First-principles data

We ran r²SCAN on the point defect Au(Ir) in IrRhIn2 (Fm-3m, No. 225) (1 out of 8) and found that its lattice parameter a is 6.451 angstrom, its average distance from the dopant site to its 8 nearest neighbors is 2.842 angstrom and its relative change in mean atomic volume is 0.993 %.
We ran rVV10 on Ta3MoS7Se (R3m, No. 160) and found that its lattice parameter a is 3.347 angstrom and its length of lattice vector c is 73.88 angstrom.
When the point defect Ca(Pb) (site 2 of 2) in Pb3O4 (Pbam, No. 55) (1 out of 12) is calculated with r²SCAN, the lattice parameter a is 6.688 angstrom, the unit-cell edge length b is 10.00 angstrom, the length of lattice vector c is 3.441 angstrom, the average distance from the dopant site to its 6 nearest neighbors is 2.454 angstrom and the relative change in mean atomic volume is -3.543 %.
When the point defect Sn(Al) (site 3 of 3) in BaSc4Al5 (P4/mmm, No. 123) (1 out of 20) is calculated with r²SCAN, the lattice parameter a is 3.515 angstrom, the length of lattice vector c is 17.73 angstrom, the average distance from the dopant site to its 14 nearest neighbors is 3.184 angstrom and the relative change in mean atomic volume is 0.956 %.
We ran r²SCAN on K substituting for Sr in brownmillerite Sr2In2O5 (Ima2) (12.5% K) and found that its lattice parameter a is 15.93 angstrom, its unit-cell edge length b is 6.106 angstrom, its length of lattice vector c is 5.783 angstrom, its average distance from the dopant site to its 7 nearest neighbors is 2.812 angstrom and its relative change in mean atomic volume is 0.147 %.
When the point defect Sn(Sb) in Sr2PtNSb (P4/mmm, No. 123) (1 out of 6) is calculated with r²SCAN, the lattice parameter a is 5.724 angstrom, the length of lattice vector c is 3.765 angstrom, the average distance from the dopant site to its 8 nearest neighbors is 3.430 angstrom and the relative change in mean atomic volume is 0.215 %.
When MgSnPAs (I2_12_12_1, No. 24) is calculated with r²SCAN, the lattice parameter a is 5.960 angstrom, the unit-cell edge length b is 6.031 angstrom and the length of lattice vector c is 11.70 angstrom.
We ran r²SCAN on MgYNi2Ga2 (P-3m1, No. 164) and found that its lattice parameter a is 4.165 angstrom, its length of lattice vector c is 6.609 angstrom, its density ρ is 6.188 g cm⁻³, its average nearest-neighbor distance ⟨dNN⟩ is 2.569 angstrom and its minimum nearest-neighbour distance is 2.411 angstrom.
When the point defect Fe(Al) in AgAlO2 (Pna2_1, No. 33) (1 out of 8) is calculated with r²SCAN, the lattice parameter a is 5.421 angstrom, the unit-cell edge length b is 6.982 angstrom, the length of lattice vector c is 5.444 angstrom, the average distance from the dopant site to its 4 nearest neighbors is 1.874 angstrom and the relative change in mean atomic volume is 1.161 %.
When the point defect Bi(Sr) in perovskite SrSnO3 (Pnma, No. 62) (1 out of 8) is calculated with r²SCAN, the lattice parameter a is 5.784 angstrom, the unit-cell edge length b is 8.115 angstrom, the length of lattice vector c is 5.738 angstrom, the average distance from the dopant site to its 8 nearest neighbors is 2.574 angstrom and the relative change in mean atomic volume is 1.576 %.
When the point defect Te(In) (site 1 of 2) in monoclinic InVO4 (C2/m, No. 12) (dopant: Te, 25%) is calculated with HSE, the lattice parameter a is 9.897 angstrom, the unit-cell edge length b is 9.885 angstrom, the length of lattice vector c is 6.970 angstrom, the average distance from the dopant site to its 6 nearest neighbors is 2.472 angstrom and the relative change in mean atomic volume is 1.567 %.
We ran r²SCAN on RbKSn2Bi2 (P3m1, No. 156) and found that its lattice parameter a is 4.550 angstrom and its length of lattice vector c is 13.37 angstrom.
When the point defect Cd(Hg) in wurtzite-stannite Cu2HgGeS4 (1 out of 4) is calculated with r²SCAN, the lattice parameter a is 7.703 angstrom, the unit-cell edge length b is 6.542 angstrom, the length of lattice vector c is 6.310 angstrom, the average distance from the dopant site to its 4 nearest neighbors is 2.552 angstrom and the relative change in mean atomic volume is -0.137 %.
We ran r²SCAN on the point defect Ga(Al) (9-fold site) in PdAl3 (Pnma, No. 62) (1 out of 24) and found that its lattice parameter a is 6.588 angstrom, its unit-cell edge length b is 7.873 angstrom, its length of lattice vector c is 5.004 angstrom, its average distance from the dopant site to its 9 nearest neighbors is 2.776 angstrom and its relative change in mean atomic volume is 0.081 %.
We ran r²SCAN on the point defect Sc(Ti) in LiNbO3-type MgTiO3 (1 out of 8) and found that its lattice parameter a is 5.090 angstrom, its length of lattice vector c is 13.82 angstrom, its average distance from the dopant site to its 3 nearest neighbors is 2.033 angstrom and its relative change in mean atomic volume is 1.376 %.
When the point defect Mn(Mg) in rocksaline MgMoN2 (dopant: Mn, 5.56%) is calculated with HSE, the lattice parameter a is 2.893 angstrom, the length of lattice vector c is 10.51 angstrom, the average distance from the dopant site to its 6 nearest neighbors is 2.173 angstrom and the relative change in mean atomic volume is 0.287 %.
We ran r²SCAN on Ga6Al15Si2P19 (Cm) (close pair) and found that its lattice parameter a is 6.699 angstrom, its unit-cell edge length b is 11.60 angstrom, its length of lattice vector c is 22.51 angstrom and its closest separation of the Si atom pair is 3.867 angstrom.
We ran r²SCAN on the point defect Mn(Si) in K2NiF4-type Ca2SiO4 (1 out of 5) and found that its lattice parameter a is 3.592 angstrom, its length of lattice vector c is 11.67 angstrom, its average distance from the dopant site to its 6 nearest neighbors is 1.871 angstrom and its relative change in mean atomic volume is 1.720 %.
We ran r²SCAN on the point defect Cs(Rb) in ordered Rb0.8K0.2F (I4/m, No. 87) (1 out of 12) and found that its lattice parameter a is 8.855 angstrom, its length of lattice vector c is 5.611 angstrom, its average distance from the dopant site to its 6 nearest neighbors is 2.910 angstrom and its relative change in mean atomic volume is 1.495 %.
We ran r²SCAN on Zr2TaSi2 (P4/mbm, No. 127) and found that its lattice parameter a is 6.859 angstrom, its length of lattice vector c is 3.747 angstrom, its density ρ is 7.906 g cm⁻³, its average nearest-neighbor distance ⟨dNN⟩ is 2.592 angstrom and its mean interatomic distance between tantalum and its 4 nearest neighbouring atoms is 2.710 angstrom.
We ran r²SCAN on Y2Sc2In3N7 (R3m) and found that its lattice parameter a is 3.329 angstrom and its length of lattice vector c is 56.14 angstrom.
We ran r²SCAN on Sb substituting for Si in Nb2MnSi2 (P4/mbm) (1 in 12) (remark: not the ground state) and found that its lattice parameter a is 6.554 angstrom, its length of lattice vector c is 3.588 angstrom, its average distance from the dopant site to its 9 nearest neighbors is 2.705 angstrom and its relative change in mean atomic volume is 2.586 %.
We ran r²SCAN on Li substituting for Cd in Ba2CdSb2 (Ibam) (25% Li) and found that its lattice parameter a is 7.348 angstrom, its unit-cell edge length b is 14.49 angstrom, its length of lattice vector c is 7.123 angstrom, its average distance from the dopant site to its 4 nearest neighbors is 2.913 angstrom and its relative change in mean atomic volume is -1.128 %.
We ran r²SCAN on the point defect P(O) (site 1 of 4) in Zr2TiGeO8 (Cmm2, No. 35) (1 out of 16) and found that its lattice parameter a is 6.569 angstrom, its unit-cell edge length b is 6.785 angstrom, its length of lattice vector c is 6.338 angstrom, its average distance from the dopant site to its 3 nearest neighbors is 2.387 angstrom and its relative change in mean atomic volume is 3.634 %.
When the point defect Ce(Ca) in CaF2 (Fm-3m, No. 225) (1 out of 8) is calculated with GGA-PBEsol, the lattice parameter a is 5.490 angstrom, the average distance from the dopant site to its 8 nearest neighbors is 2.438 angstrom and the relative change in mean atomic volume is 3.618 %.
We ran r²SCAN on VB3 (R-3m, No. 166) and found that its lattice parameter a is 2.934 angstrom and its length of lattice vector c is 24.96 angstrom.
We ran r²SCAN+rVV10 on the point defect Te(As) (6-fold site) in As2Se3 (C2/m, No. 12) (1 out of 12) and found that its lattice parameter a is 13.69 angstrom, its unit-cell edge length b is 3.818 angstrom, its length of lattice vector c is 9.557 angstrom, its average distance from the dopant site to its 6 nearest neighbors is 2.802 angstrom and its relative change in mean atomic volume is 2.821 %.
When Cr substituting for V (8-fold site) in V7Sn (I4/mmm) (1 in 28) is calculated with r²SCAN, the lattice parameter a is 4.293 angstrom, the length of lattice vector c is 12.28 angstrom, the average distance from the dopant site to its 8 nearest neighbors is 2.512 angstrom and the relative change in mean atomic volume is -0.509 %.
When the point defect Al(Ge) in GeSb4S7 (P-3m1, No. 164) (1 out of 4) is calculated with r²SCAN+rVV10, the lattice parameter a is 3.900 angstrom, the length of lattice vector c is 21.41 angstrom, the average distance from the dopant site to its 6 nearest neighbors is 2.476 angstrom and the relative change in mean atomic volume is 0.097 %.
When Sr4BiTe3 (Pm-3m, No. 221) is calculated with r²SCAN, the lattice parameter a is 6.736 angstrom.
When the point defect B(C) (site 6 of 6) in ordered Ge1.5Si2.5C3 (P1, No. 1) (1 out of 12) is calculated with r²SCAN, the lattice parameter a is 3.194 angstrom, the unit-cell edge length b is 5.662 angstrom, the length of lattice vector c is 10.13 angstrom, the average distance from the dopant site to its 4 nearest neighbors is 1.966 angstrom and the relative change in mean atomic volume is 1.101 %.
When Te substituting for Se (site 5 of 5) in SnGe5SSe5 (Pm) (1 in 10) is calculated with r²SCAN, the lattice parameter a is 6.854 angstrom, the unit-cell edge length b is 3.959 angstrom, the length of lattice vector c is 10.80 angstrom, the average distance from the dopant site to its 3 nearest neighbors is 2.794 angstrom and the relative change in mean atomic volume is 1.738 %.